1. trigonal dititanium trisulfide in P-31c: r²SCAN product of resistivity and electron mean free path along the least favourable axis 91.8 ×10⁻¹⁶ Ω m²
2. LaMgPd2Si2 in P-3m1: r²SCAN La-5d N(E_F) per eV per La atom 0.82, La-4f N(E_F) per eV per La atom 0.091, Pd-4d N(E_F) per eV per Pd atom 0.26, Si-3p N(E_F) per eV per Si atom 0.58